With WC, we obtain for C3 Ge2 S3 Si1 Zn3 [P31m] a conduction-band effective mass of 0.34 m0.

Calculations on Ag2 S1 Sr1 Te1 [Cmcm] with DFT-PBEsol yield a conduction-band effective mass of 0.11 m0.

With r2SCAN+D3(BJ), we obtain for a two-dimensional crystal of As1 Cl1 Te1 [P63mc] (2L) a conduction-band effective mass of 0.21 m0.

With r2SCAN+rVV10, we obtain for AgZnPO4 (silver zinc phosphate) [I-4] a conduction-band effective mass of 0.43 m0.